Computed values

| compound | symmetry | method | result |
|---|---|---|---|
| Na(H2)(SH) | Pmc2_1, No. 26 | r2SCAN+rVV10 shifted to the HSE06 gap | n∞ 1.53; electronic contribution to the dielectric constant 2.34; real part of the complex refractive index at 589 nm 1.56; optical anisotropy Δn in the long-wavelength limit 0.056; Δn(589 nm) 0.056; Abbe number Vd 25 |
| LiTlGeF6 | P312, No. 149 | r2SCAN meta-GGA | in-plane electron effective mass m*ab 0.84 m₀; me* along c 1.2 m₀ |
| Zr3Cu2Zn | Fd-3m, No. 227 | r2SCAN meta-GGA | Zr-site Vzz -7.58 ×10²¹ V/m²; asymmetry parameter of the electric field gradient at Zr 0.73; unsigned quadrupole coupling constant (QCC) of Zr 32.3 MHz; highest nuclear quadrupole resonance frequency of zirconium 8.92 MHz; Cu-site Vzz 0.09 ×10²¹ V/m²; asymmetry parameter of the electric field gradient at Cu 0.00 |
| K2AgP4O12 | Cc, No. 9 | r2SCAN meta-GGA | ⟨V_Bader⟩(K) 20.4 Å^3; ⟨V_Bader⟩(Ag) 15.8 Å^3; ⟨V_Bader⟩(P) 3.0 Å^3; ⟨V_Bader⟩(O) 16.6 Å^3 |